Calculated properties

With r2SCAN, we obtain for a substrate-free layer, 1.91 nm thick, parallel to the (111) plane of tantalum nitride (TaN) (space group Fm-3m) (15 atomic layers, Ta-terminated on both sides, T = 300 K, transport along [1-21]) (remark: not checked against measurements) a width-normalised Sharvin conductance GSh/W of 23.1 G₀/nm, a conductance per unit cross-section in the ballistic limit of 0.938 ×10¹⁵ S/m², a ballistic G/A as a fraction of the bulk value of 0.567 and a σ/σ_bulk in the constant relaxation time approximation with τ = τ_bulk of 0.395.